Simulation summary

Formula & Symmetry & Case & Theory & Remark & Result \\
\hline
rutile cell of 8 TiO$_{2}$ formula units in which zirconium replaces 1 of the titanium atoms & - & coherent (101) epitaxy on RuO$_{2}$, film symmetry P1, in the basis of the undistorted rutile cell & LDA & not checked against measurements; functionals disagree on whether it's polar; for one orientation of the dopants; the cell is polar, so this may be a frozen ferroelectric's response; undoped rutile TiO2 comes out much too soft; includes local shifts around the defects & P$_{ion}$ (formal charges) 2.7 μC/cm² \\
aqueous reaction of water with the SiO$_{2}$ model cluster Si(OSiH$_{3}$)$_{2}$(OH)-OSiH$_{3}$ that breaks the Si–O bond & - & pure water, 3 explicit water molecules added, via the associative pathway & ωB97M-V/SMD//B3LYP-D4 & this method missed its lab check & Gibbs energy of activation at 25 °C taken as the largest increase from the reactants or any preceding minimum 82.1 kJ/mol; log₁₀(k$_{TST}$/s⁻¹) per bond (pure H₂O, 25 °C) -1.6 \\
gaseous TiCpEt3 & - & - & PBE0-D3(BJ) & - & permanent dipole moment 0.48 D; energy of the highest-lying occupied molecular orbital -6.73 eV; theoretical E$_{LUMO}$ − E$_{HOMO}$ 5.59 eV; vibrational zero-point energy 723.7 kJ/mol; standard entropy S° at 298 K 532 J/(mol K); harmonic ν̃ of the most intense IR band 3021 1/cm \\
rutile titanium dioxide & P4$_{2}$/mnm & $\mathrm{Ga_{Ti}}$, charge +1, spin 1, about Cs symmetry, nucleus: Ga with 6 O at 1.93 to 2.02 Å, part of the defect, 2.02 Å from the atom with the most spin & HSE06 & the isotropic part lacks core polarization & principal value of A(⁶⁹Ga) closest to zero -58.7 MHz; ⁶⁹Ga A-tensor eigenvalue of intermediate magnitude -59.1 MHz; largest-magnitude principal value of the ⁶⁹Ga hyperfine tensor -59.7 MHz \\
gaseous Co(OMe) & - & name: methoxocobalt & B2GP-PLYP-D3(BJ)//ωB97X-D3(BJ) & not checked against measurements; a ground state's spin is unsure; not a one-electron transition, so may not be a spectrum's first strong band & vertical IP 7.62 eV \\
α-Al$_{2}$O$_{3}$(0001) (hydroxylated, bridging OH: 15.3 nm⁻²) & - & band of the Al-O stretch of OH bonded to two Al and Hf (mixed with the motion of the slab's own bonds; bend of OH bonded to two Al; the lower in wavenumber of 2 such; one mode per cell) at the reacting site after the step O-H* + O-HfCl3* → (O)2HfCl2* + HCl (earlier: HfCl4 binds at O-H and loses Cl as HCl), 1.4 nm² per periodic cell & PBEsol & not checked against measurements; the product may have lower forms; less sure, as it couples to atoms that were held & integrated IR absorption intensity per cell, polarised along the surface normal 28 km/mol \\
Ru(cymene)(tmm) adsorbed on Ru(0001) precovered with 7.5 O per nm² & - & 1.59 nm² cell, cymene: p-cymene, tmm: trimethylenemethane & rev-vdW-DF2 & - & d$_{min}$(C–Ru), adsorbate C to surface Ru 2.22 Å; largest Ru-C bond length inside the adsorbate 2.34 Å; longest C-C bond length in the adsorbate 1.54 Å \\
amorphous InGaZnO_x (In/Ga/Zn molar ratio 1/1/2) & - & O atom (bonded to 2 In, 1 Ga and 1 Zn; to 1 In, 1 Ga and 1 Zn without the defect; 3.69 Å from the defect) at an O vacancy (charge +2; the missing O was bonded to 1 In, 1 Ga and 2 Zn; nearest metals Zn at 2.4 Å, Zn at 2.4 Å, Ga at 2.6 Å, Zn at 3.3 Å and Ga at 3.4 Å) & r2SCAN & not checked against measurements; a learned potential made the glass; includes a lasting rearrangement of the glass; without the cell's charged background, about 0.2 eV higher per unit of positive charge; with the core hole its sign may differ & O 1s BE shift (initial state only) vs. mean O BE of the defect-free film -0.32 eV; initial-state oxygen 1s core-electron binding energy minus that of the same atom without the defect -0.06 eV \\
aqueous Hf-O scission with H$_{2}$O$_{2}$ as the etching species (no O-O cleavage, Hf(OH)$_{3}$-OHf(OH)$_{3}$ cluster for HfO$_{2}$) & - & 1 M etchant, 3 more waters treated explicitly, bond from the metal to the incoming group forms first & LC-ωPBE-D3(BJ)/SMD//B3LYP-D4 & this method missed its lab check; the change with temperature is unreliable; the metal has fewer neighbors than in many solids, so may react far more easily than its film; the metal may hold too few waters; ωB97M-V's barriers on metals are below measured ones; forms with a further bridge, which can be much lower, were left out & log10 of the per-bond transition state theory rate in s⁻¹ at 80 °C in 1 M etchant 5.0 \\
monoclinic gallium oxide & - & $\mathrm{Si_{Ga}}$, charge +1, at a 4-fold site of Ga, Cs symmetry, local vibrational mode: the 3rd highest of 4 & PBEsol at r2SCAN's lattice & its lab check passed, but had no case like this; may lie within the host's longitudinal optical band & harmonic frequency ω 833 1/cm \\
amorphous ternary oxide containing indium and zinc in a mole ratio of 1 to 1 & - & In atom (neighbours O at 2.03, 2.09, 2.12, 2.18 and 2.32 Å; nearest metal Zn at 3.11 Å; 3.28 Å from the defect) at interstitial H (charge 0; as H on metal; nearest metals Zn at 1.7 Å, Zn at 1.8 Å, In at 2.4 Å, Zn at 3.2 Å and In at 3.3 Å) & HSE06 on r2SCAN geometries & a learned potential made the glass; the structure isn't a minimum in HSE06; this method's Ga and In couplings were 30 to 70% too small in two measured radicals; the isotropic part lacks core polarization; this form is never the stable one in HSE06 & A$_{iso}$(¹¹⁵In) -42.2 MHz; smallest-magnitude eigenvalue of the In-115 hyperfine matrix -40.9 MHz; ¹¹⁵In HFCC (intermediate-magnitude principal component) -41.8 MHz; principal ¹¹⁵In hyperfine coupling constant of greatest magnitude -43.9 MHz \\
underdense amorphous InGaZnO$_{4}$ of density 5.53 g/cm³ & - & O atom (of a hydroxyl; neighbours Ga at 1.88 Å (which has 4 O), Zn at 2.09 Å (4 O), Zn at 2.12 Å (5 O); H at 0.976 Å; 0.98 Å from the defect) at interstitial H (charge +1; as a hydroxyl; nearest metals Ga at 2.3 Å, Zn at 2.6 Å, Zn at 2.7 Å, Ga at 2.9 Å and In at 3.1 Å), spectrum broadened by 1 eV, photon energies calibrated using the experimental ZnO peak & LAK with a full core hole on r2SCAN geometries & such values missed their lab check; a learned potential made the glass & O K-edge absorption onset at a cross section of 0.25 Mb 534.40 eV; O K-edge absorption centroid position in the 528–548 eV window 539.25 eV; energy of the absorption maximum in the single-peaked O K-edge spectrum 537.7 eV \\
m-hafnium oxide & - & $\mathrm{Si_{Hf}}$–$\mathrm{O_{i}}$, charge -2, at a 3-fold site of O, C1 symmetry, local vibrational mode: the highest of 3, mainly a stretch of O-Si & RPBE at r2SCAN's lattice & its lab check passed, but had no case like this & harmonic frequency ω 951 1/cm \\
amorphous In-Ga oxide (In:Ga = 1:2) & - & O atom (of a hydroxyl; neighbours Ga at 1.89 Å (which has 5 O), In at 2.22 Å (6 O); H at 0.995 Å; 0.99 Å from the defect) at interstitial H (charge +1; as a hydroxyl; nearest metals Ga at 2.4 Å, Ga at 2.5 Å, In at 2.6 Å, In at 2.9 Å and In at 3.1 Å) & r2SCAN & not checked against measurements; a learned potential made the glass; without the cell's charged background, about 0.2 eV higher per unit of positive charge; with the core hole its sign may differ & O 1s BE shift (initial state only) vs. mean O BE of the defect-free film 0.01 eV; initial-state oxygen 1s core-electron binding energy minus that of the same atom without the defect 0.20 eV \\
peroxide center from intrinsic hole trapping in amorphous In$_{2}$O$_{3}$ (q = +2) & - & at most a few Å from an O site at E$_{VBM}$, starting coordination 3 × In (r = 2.06, 2.10, 2.12 Å), μ$_{e}$ at the CBM, vs. the perfect film & HISS & a learned potential made the glass; not checked against measurements, and a related check on crystals missed; one site in one model; includes a lasting rearrangement of the glass & E$_{f}$ (q = +2) 3.00 eV \\
Mo/W(110), single adatom at a close-packed step & - & - & r2SCAN+rVV10 & the slab's magnetism may be an artefact & distance to the closest W atom at the foot of the step 2.42 Å; Bader partial charge at the base of the step -0.07 e; absolute Hirshfeld spin magnetic moment at the base of the step 0.00 μB \\
Pca2₁ ZrO$_{2}$ with 6.25% Ce on the cation sites & - & (111)-oriented film at +2% epitaxial strain, biaxial, one Zr$_{30}$Ce$_{2}$O$_{64}$ special quasirandom structure, uniform switching in which polar layers become spacers and vice versa & LDA & not checked against measurements & ferroelectric switching barrier 17.6 meV per formula unit; energy of the switched state referenced to the as-built state, dopants staying on the same sites 0.0 meV per formula unit; switched charge density along c divided by two (P$_{s}$) 48.3 μC/cm² \\
5L-MoS$_{2}$ in the AbA/BcB/AbA/CaC/AbA stacking configuration & - & stacking order: bottom → top, anions: uppercase & r2SCAN+rVV10 & - & interlayer spacing between layers 1 and 2 from the bottom (nearest atomic planes) 3.101 Å; interlayer spacing between layers 2 and 3 from the bottom (nearest atomic planes) 3.093 Å; interlayer spacing between layers 3 and 4 from the bottom (nearest atomic planes) 3.093 Å; interlayer spacing between layers 4 and 5 from the bottom (nearest atomic planes) 3.103 Å \\
OH group replacing one S atom in a suspended 1T-PtS$_{2}$ monolayer & - & - & r2SCAN+rVV10 + SOC & such values missed their lab check & E(0/+) - E$_{VBM}$ 1.02 eV; E$_{CBM}$ - E(0/+) 1.00 eV; charge-state transition energy E(+1/0) on the absolute vacuum scale -5.58 eV; E(-/0) - E$_{VBM}$ 1.83 eV; E$_{CBM}$ - E(-/0) 0.18 eV; charge-state transition energy E(0/-1) on the absolute vacuum scale -4.77 eV \\
sphalerite-type Ga$_{0.75}$Sc$_{0.25}$N in which compensating vacancies account for 4.17% of the cation positions and 4.17% of the N positions & - & fully relaxed Ga$_{34}$Sc$_{12}$N$_{46}$ supercell, one special quasi-random structure & HSE06 on r2SCAN+rVV10 geometries & this method missed its lab check & theoretical energy band gap (counting any defect levels) 1.87 eV \\
antipolar o-ZrO$_{2}$ (Pbca) with 6.25% Sc cation substitution compensated by 1.56% vacancies on the O sublattice & - & epitaxially strained to the (001) plane of the polar phase at +2% biaxial strain, in its own lowest-energy orientation, single Zr$_{30}$Sc$_{2}$O$_{63}$ SQS & LDA & not checked against measurements & shortest edge length of the pseudo-cubic unit cell 4.908 Å; intermediate pseudocubic lattice parameter 5.115 Å; longest edge of the pseudocubic cell 5.305 Å \\
amorphous In-Ga-Zn oxide (In:Ga:Zn = 5:1:6) & - & In atom (bonded to 5 O; 3.25 Å from the defect) at an O vacancy holding two H (charge +2; as one H on metal and a hydroxyl; the missing O was bonded to 1 In, 1 Ga and 1 Zn; nearest metals Zn at 1.7 Å, Ga at 2.0 Å, In at 2.8 Å, Zn at 3.3 Å and Zn at 3.3 Å) & r2SCAN & such values missed their lab check, which had only other elements; a learned potential made the glass & ¹¹⁵In quadrupolar coupling constant C_Q 220 MHz; quadrupolar asymmetry parameter η$_{Q}$ 0.08 \\
gas-phase reaction MgH2 + NH3 → MgH(NH2) + H2 & - & - & PBE0-D3(BJ) & - & imaginary frequency of the transition state (absolute value) 1090 1/cm; d$_{TS}$(N-H), breaking bond 1.420 Å; d$_{TS}$(Mg-H), breaking bond 1.967 Å; transition-state H-H bond length (bond being formed) 0.981 Å; forming Mg-N bond length in the transition state 2.009 Å \\
a 2-atom In cluster on bare AlN(10-10) & - & lowest flat-lying form & r2SCAN+rVV10 & - & shortest In-In distance in the cluster 2.87 Å; shortest distance to a surface N atom 2.40 Å; cluster net charge from Bader analysis 0.05 e; Hirshfeld net spin population N↑ − N↓ of the cluster 0.0 μB; adhesion energy relative to the free cluster frozen in its supported geometry (positive = bound) 3.18 eV \\
wurtzite CoO(0001) with 5.7 bridging OH per nm² (a model of native cobalt oxide) & - & reaction HfCl4 → HfCl3* + Cl* at a full inhibitor layer of aniline (bound by aniline + OH* → C6H6N* + H2O; 3.6 per nm²), 1.40 nm² slab cell, gas phase at 10 Pa & transition-state theory on r2SCAN+rVV10 & not checked against measurements; from a constrained structure, not a true saddle; other bonds change too; the constraint may raise the top; with estimated vibrations & log10 of the net rate per site in s⁻¹ at 150 °C, ignoring competing reactions 4.2; log10 of the net rate per site in s⁻¹ at 250 °C, ignoring competing reactions 4.1; log10 of the net rate per site in s⁻¹ at 350 °C, ignoring competing reactions 4.0 \\
substitutional Gd on the Ga site at the 180° domain wall lying in the (10$\bar{1}$0) plane of wurtzite GaN & - & inversion domain boundary of zigzag IDB* type, charge state 0, wall area per defect 99 Å² & HSE06 on r2SCAN+rVV10 geometries & not checked against measurements & energy of attraction between the defect and the domain wall (negative if they repel) 0.116 eV; abs(ΔE) between the two domains 0.000 eV \\
(2×1)-reconstructed Si$_{0.5}$Ge$_{0.5}$(100) with each dimer atom capped by a single H & - & O atom (in C3H7O2; bonded to H and C) of reacted EtCOOH (turned into C3H7O2 (with H from the slab, on Si)), surface concentration Γ = 0.82 nm⁻² & r2SCAN+rVV10 & one random arrangement of the alloy; other products may be lower & interatomic distance between bonded O and H atoms 0.97 Å; interatomic distance between bonded O and C atoms 1.41 Å; vertical distance above the highest heavy atom of the adsorbate-free surface 1.4 Å \\
Si(100)-(2×1):Br with one Br on each dimer atom & - & etch step (*Si)2SiBr2 → the surface without it + SiBr2(g) (SiBr2 leaving; once the site has reacted with 1 HBr), 1.18 nm² slab cell & RPBE//r2SCAN+rVV10 & r2SCAN+rVV10 missed its lab check on desorption; includes the strain of a crowded layer & net reaction energy after product desorption 0.36 eV; desorption energy (E$_{des}$) of the gas-phase product -0.44 eV \\
reaction Ni(tmeda)Cl2(g) + 6 SiH3Cl(g) → NiSi2(s) + tmeda(g) + 4 SiCl2(g) + 9 H2(g) & - & tmeda: tetramethylethylenediamine & optB88-vdW//rev-vdW-DF2 & this method missed its lab check, putting depositions too far uphill & ΔE$_{rxn}$ (electronic) 3.43 eV; thermodynamic driving force as ΔG of reaction at 200 °C, each gas at 1 bar -1.38 eV; thermodynamic driving force as ΔG of reaction at 300 °C, each gas at 1 bar -2.26 eV; thermodynamic driving force as ΔG of reaction at 400 °C, each gas at 1 bar -3.15 eV \\
amorphous InGaZnO_x (In/Ga/Zn molar ratio 1/3/2) & - & O atom (bonded to 2 Ga and 1 Zn; 2.80 Å from the defect) at an O vacancy holding one H (charge -1; as H on metal; the missing O was bonded to 1 In and 2 Ga; nearest metals Ga at 1.8 Å, Ga at 2.0 Å, Ga at 2.8 Å, In at 3.0 Å and Zn at 3.3 Å) & LAK on r2SCAN geometries & such values missed their lab check; a learned potential made the glass; metals trap two of the electrons, and in HSE06 such forms are almost never as stable as charge +1; includes a lasting rearrangement of the glass & ¹⁷O C_Q 3.74 MHz \\
pristine Mo(110) surface & - & reaction Me* → CH2* + H* (ligand's decomposition on a metal; following CH4 → Me* + H), in-plane supercell area 1.12 nm² & RPBE//r2SCAN+rVV10 & not checked against measurements & reaction energy -0.11 eV; reaction energy to the product, at the best site found -0.22 eV \\
loss of a C atom from CH$_{2}$C(C)O* to the Rh(111) surface, leaving CH$_{2}$CO* + C* & - & - & harmonic transition-state theory on rev-vdW-DF2 & this method missed its lab check on barriers & log₁₀ of the forward rate constant k$_{f}$ (s⁻¹) at 200 °C 8.3; log₁₀ of the forward rate constant k$_{f}$ (s⁻¹) at 300 °C 9.3; log₁₀ of the forward rate constant k$_{f}$ (s⁻¹) at 400 °C 10.0; log10 of the reverse rate coefficient in s⁻¹ per surface site at 300 °C, for unit coverages of the reacting species 6.0 \\